Calculated properties

[transition-state theory on rev-vdW-DF2//r2SCAN+rVV10] amorphous Si3N4 surface with 4.3 NH2 nm⁻² and 4.3 NH nm⁻², (2,4-dimethylpentadienyl)(ethylcyclopentadienyl)ruthenium adsorbed, A = 1.16 nm² per cell (remark: not checked against measurements; one patch of a glass that a learned potential made; the slab has a lower form): activation energy for molecular desorption from the Arrhenius equation at 250 °C = 0.72 eV, log10 of the molecular desorption rate constant in s⁻¹ at 150 °C = 9.5, log10 of the molecular desorption rate constant in s⁻¹ at 250 °C = 11.2, log10 of the molecular desorption rate constant in s⁻¹ at 350 °C = 12.3, log10 of the molecular desorption rate constant in s⁻¹ at 450 °C = 13.0
[r2SCAN] Ga2O3 in C2/m, β-gallia-type structure, axes b < c < a, β = 104°, in biaxial tension in (010), equal strains in the plane, free along its normal: minimum phonon frequency over q-points commensurate with a small supercell at a biaxial strain of 4% (excluding acoustic modes at Γ, imaginary given as negative) = 3.17 THz, minimum phonon frequency over q-points commensurate with a small supercell at a biaxial strain of 6% (excluding acoustic modes at Γ, imaginary given as negative) = 3.00 THz